Calculated properties

PBEsol ΔSCF on r2SCAN+rVV10 geometries run on adsorbate-free Ru(0001), C atom (bonded to 2 H, N and C; C-N 1.45 Å, C-C 1.53 Å) of intact adsorbed Hf(NEtMe)4, surface coverage 0.63 nm⁻² (remark: not checked against measurements; the hole is probably overscreened in this small cell; a charge-transfer final state, so the main line may lie higher) finished: core-level C 1s binding-energy shift (relative to C bonded to 2 H, N and C in gaseous Hf(NEtMe)4, after adding the adsorbate-free surface's work function) = 0.38 eV
r2SCAN ΔSCF on r2SCAN+rVV10 geometries run on a-SiO₂ (4.1 Si-CH₃/nm²), C atom (in C2H4O2; bonded to 3 H and C) of reacted acetic acid (turned into C3H7O2 (with CH3 from the slab, on Si)), surface coverage 0.69 nm⁻² (remark: not checked against measurements; one small patch, and a learned potential made the glass; other products may be lower) finished: core-level C 1s binding-energy shift (relative to C bonded to 3 H and C in gaseous AcOH) = -1.99 eV, initial-state part of the C 1s shift (relative to C bonded to 3 H and C in gaseous AcOH) = -1.04 eV, final-state (screening) part of the C 1s shift (relative to C bonded to 3 H and C in gaseous AcOH) = -0.95 eV